Calculated properties

| compound | symmetry | functional | result |
|---|---|---|---|
| CeAg2ZnF8 | P-1 | r²SCAN shifted to the HSE06 gap | refractive index at 589 nm (at 42° from b) 2.33; refractive index at 589 nm (at 18° from a) 2.05; refractive index at 589 nm (at 44° from c) 2.68 |
| C14H20O2 | P2_1/c | r²SCAN+rVV10 shifted to the HSE06 gap | refractive index at 589 nm (along c) 1.57; refractive index at 589 nm (along b) 1.63; refractive index at 589 nm (perpendicular to the bc plane) 1.89 |
| SrS3 | Aea2 | r²SCAN+rVV10 shifted to the HSE06 gap | refractive index at 589 nm (along a) 2.35; refractive index at 589 nm (along b) 2.47; refractive index at 589 nm (along c) 2.37 |
| GdPSeS3 | P-1 | r²SCAN+rVV10 shifted to the HSE06 gap | refractive index at 589 nm (at 22° from c) 2.36; refractive index at 589 nm (at 32° from b) 2.51; refractive index at 589 nm (at 21° from a) 2.57 |
| Rh3TlSnS2 | R-3m | r²SCAN shifted to the HSE06 gap + SOC | refractive index at 589 nm (across c) 2.60; refractive index at 589 nm (along c) 3.59 |
| CuGa6Sb7Te8Cl24 | P-1 | r²SCAN+rVV10 shifted to the HSE06 gap | refractive index at 589 nm (at 51° from c) 2.48; refractive index at 589 nm (at 43° from a) 2.61; refractive index at 589 nm (at 54° from b) 2.81 |
| NaTl5I6 | C2/m | r²SCAN+rVV10 shifted to the HSE06 gap | refractive index at 589 nm (along b) 2.47; refractive index at 589 nm (nearly perpendicular to the ab plane) 2.48; refractive index at 589 nm (at 7° from a) 2.49 |
| CrSn2F11 | Iba2 | r²SCAN+U shifted to the HSE06 gap | refractive index at 589 nm (along a) 1.57; refractive index at 589 nm (along b) 1.58; refractive index at 589 nm (along c) 1.59 |
| CsAgPSe3 | P2_1/c | r²SCAN+rVV10 shifted to the HSE06 gap | refractive index at 589 nm (at 54° from c) 2.41; refractive index at 589 nm (along b) 2.55; refractive index at 589 nm (at 18° from a) 2.61 |
| LiTlTc2O8 | C2/m | r²SCAN shifted to the HSE06 gap | refractive index at 589 nm (at 13° from a) 2.08; refractive index at 589 nm (at 19° from c) 2.13; refractive index at 589 nm (along b) 2.16 |
| SrGeAs2 | I-42d | r²SCAN+rVV10 shifted to the HSE06 gap | refractive index at 589 nm (across c) 4.32; refractive index at 589 nm (along c) 3.93 |
| C7H13InO2 | P-1 | r²SCAN+rVV10 shifted to the HSE06 gap | refractive index at 589 nm (at 17° from a) 1.65; refractive index at 589 nm (at 31° from c) 1.68; refractive index at 589 nm (at 15° from b) 1.83 |